First-principles data

At the r2SCAN ΔSCF on r2SCAN+rVV10 geometries level, a surface Rh atom (bonded to 9 Rh, and to W of the adsorbate; level with the adsorbate-free surface's top heavy atom) beside intact adsorbed WOCl4 on uncovered (111) face of rhodium (coverage 1.01 per nm²) (remark: its lab check passed, but had no case like this; partly dissociated, with a bond stretched by over 18%; at best metastable, as a reacted form is lower) shows an E<sub>B</sub>(Rh 3d5/2) (E<sub>F</sub> = 0, calibrated to one experimental line) of 307.12 eV, a XPS chemical shift of Rh 3d5/2 from the substrate component of -0.10 eV, a Rh 3d5/2 CLS in the initial-state approximation, relative to the substrate peak of -0.36 eV and a ΔBE_final(Rh 3d5/2) vs. substrate peak of 0.26 eV.